Simulation summary

CaHf₂S₄ (P2/m, no. 10), compare: mixture
functional: BEEF-vdW
formation energy in BEEF-vdW: -1.700 eV per atom
spread of the formation energy over BEEF-vdW's ensemble: 0.157 eV per atom
spread of the energy above the mixture of its competing phases: 16 meV per atom
share of the ensemble in which it lies below the mixture of its competing phases: 0.0 %

Ti₅Rh₉ (P1̄, no. 2)
functional: r²SCAN
energy above competing phases: 40 meV/atom
states at Fermi level: 0.51 per eV per atom